First-principles data

crystal  symmetry  system  functional  formation energy [eV]
tetragonal SnNi<sub>2</sub>La<sub>2</sub>  P4/mbm  neutral V<sub>Ni</sub> center, 30-site supercell, all Δμ = 0 relative to the elemental phases  PET-OMat-S (machine-learned potential)  0.3